crystal	space group	system	theory	remark	result
amorphous phase of InGaZnO4 (3 K/ps quench)	-	In atom (neighbours O at 2.02, 2.02, 2.07 and 2.16 Å; nearest metal Ga at 2.99 Å; 2.36 Å from the defect) at an O vacancy (charge +2; the missing O was bonded to 2 In, 1 Ga and 1 Zn; nearest metals Zn at 2.3 Å, Ga at 2.3 Å, In at 2.4 Å, In at 2.4 Å and Zn at 3.7 Å)	HSE06 on r²SCAN geometries	such values missed their lab check, which had only other elements; a learned potential made the glass	¹¹⁵In quadrupolar coupling constant C_Q 464 MHz; EFG asymmetry parameter η 0.26
titanium (Ti)	P63/mmc, #194	self-supporting film (orientation (10-11), thickness 1.78 nm), 16 atomic layers, both faces Ti-terminated and cut 0.37 Å above the next layer	r2SCAN	magnetic here, unlike the bulk, perhaps spuriously; functionals differ widely on its moments	density of states at the Fermi level 0.613 states/(eV atom)
α-aluminum(III) oxide	-	point defect Re_Al, charge +2, spin 1, about C1 symmetry, nucleus: Al with 6 O at 1.84 to 1.96 Å, 3.33 Å from the atom with the most spin, the higher in axial coupling's size of 2 such	HSE06	the isotropic part lacks core polarization	²⁷Al isotropic hyperfine coupling constant 8.89 MHz; axial part b of the aluminum-27 hyperfine interaction (A∥ = A_iso + 2b) 1.11 MHz
Ga dangling bond back-bonded to three As atoms near the HfO2/GaAs(110) interface	-	1.0 Å into the GaAs from interface 2, the lower (110) face of GaAs against HfO2, total charge 0, reaction: Ga• + HCl → Ga-Cl + H	LC-ωPBE + transition-state theory with a kT/h prefactor	one path at one site in one model; the released atom ends up bonded, not free; an end point may not be fully relaxed; not checked against measurements	log10 of the zero-point-energy-corrected forward reaction frequency in Hz (s⁻¹) at 125 °C 6.2; log10 of the zero-point-energy-corrected forward reaction frequency in Hz (s⁻¹) at 400 °C 9.2; log10 k_−1 (k_−1 in s⁻¹, reverse step, ZPE-corrected) at 125 °C -9.9; log10 k_−1 (k_−1 in s⁻¹, reverse step, ZPE-corrected) at 400 °C -0.3
(111) surface of TiN with a full oxygen overlayer where the next nitrogen layer would lie and hydrogen on every third oxygen atom	-	O atom (in a molecule with no bond to the surface; bonded to H and C; accepting an H bond from O, donating an H bond to O) of intact adsorbed MeOH, coverage 1.08 per nm²	r²SCAN on r²SCAN+rVV10 geometries	an idealized termination	Bader effective charge of oxygen in the ground state -1.22 e
amorphous LaAlO3	-	one H2 molecule, at one cell's bottleneck, in a ring of 1 Al, 3 La and 4 O atoms, centred 1.83 Å from the nearest atom of the undisturbed glass, closest contact H to O 1.89 Å	PBE0-D3(BJ) on r²SCAN+rVV10 geometries	not checked against measurements; a learned potential made the glass; for the intact gas, which may also react with the glass; a lower path may be missing	overall permeation barrier along the optimal minimum-energy path (MEP) through the glass, referenced to the isolated gas species 1.22 eV
individual Pt atom on an uncovered InAs(110) substrate	-	-	HSE06+D3(BJ)//r²SCAN+rVV10	the same calculation in r2SCAN+rVV10 missed its lab check on metal adatoms; the adatom is metastable, as it's lower once it enters or rearranges the surface	energy change on adsorbing an isolated atom on the surface (negative if bound) -4.628 eV
monoclinic hafnium(IV) oxide	P21/c, #14	(C_O–S_O) defect complex, charge -1, spin 1/2, on the O site with 4 Hf at a mean 2.20 Å and the O site with 3 Hf at a mean 2.08 Å, about C1 symmetry, nucleus: Hf with 5 O at 2.04 to 2.35 Å, 1 C at 2.17 Å and 1 S at 2.54 Å, 2.17 Å from the atom with the most spin	PBEsol on HSE06 geometries	this charge is never the stable one	net unpaired spin inside the atomic Voronoi polyhedron 0.022 electrons
the reaction Ir(C2H4)2(Cp)* → Ir(C2H4)2* + (Cp)* on Ir(111) precovered with 3.7 NH per nm²	-	1.61 nm² cell	rev-vdW-DF2	this method missed its lab check on clean surfaces' barriers; the layer has a lower arrangement that the search missed; the search may have missed a lower arrangement of the layer; a lower path, on which other bonds change too, may exist; the saddle is mainly another motion than the bond's breaking	transition-state energy relative to the adsorbed reactant 1.68 eV; E_TS − E(gas-phase reactant) 0.74 eV
KTaO3	Pm-3m	cubic perovskite structure, in shear on (110) along [1-10], other stresses relaxed	r2SCAN	past the first instability in r2SCAN	strain energy at 1.4% shear strain 1.5 meV per atom; strain energy at 3.5% shear strain 9.2 meV per atom; strain energy at 7% shear strain 36.5 meV per atom; strain energy at 10.5% shear strain 80.4 meV per atom; strain energy at 14% shear strain 138.6 meV per atom; strain energy at 17.5% shear strain 208.8 meV per atom
α-quartz SiO2(0001) at a coverage of 9.7 F nm⁻²	-	etch step (*O)2SiF2 + HF(g) + H2O(g) → (*O)SiF3 + *OH + H2O(g) (HF breaking the Si-O back bond, with H2O as the proton's relay), 1.44 nm² cell	RPBE//r²SCAN+rVV10	not checked against measurements	co-adsorption energy of the two reactant molecules (negative if bound) -0.24 eV; ΔE_r for the most favorable site identified (isolated reactants → isolated products) -0.09 eV; final-state energy relative to the separated reactants (products still adsorbed) 0.12 eV
Si4O5N2 on Si(001)	-	Si atom (bonded to 1 O at 1.65 Å, 2 N at 1.75 to 1.80 Å and 1 Si at 2.48 Å; 1.4 Å from the defect's centre; 3.8 Å into the amorphous Si4O5N2 from the interface) at an O vacancy (charge 0; 4.2 Å into the amorphous Si4O5N2 from the interface) in a stack	PBEsol ΔSCF on HSE06 geometries	atoms' shifts narrowly missed their lab check; one small model of the interface; the frozen core made Si's shifts 12% too large in test molecules; includes this model's interface dipole	Si 2p BE shift (zero at the mean line inside defect-free Si) 2.96 eV; initial-state component of the Si 2p binding-energy shift, referenced to the average peak position inside the pristine silicon 1.62 eV; final-state relaxation part of the Si 2p chemical shift vs. the average line inside defect-free silicon 1.34 eV